Calculated properties

With HSE06 hybrid DFT, we obtain for monoclinic ordered Zr0.25Ti0.75O2 [Cm] a mean distance from Ti to its 5 nearest neighbours of 1.934 Å and a mean distance from Zr to its 5 nearest neighbours of 2.037 Å.